First-principles data

* SiCl4/MoSi2(10-11) (hexagonal phase, Si termination): rev-vdW-DF2 longest Cl-Si bond length within the adsorbate 2.04 Å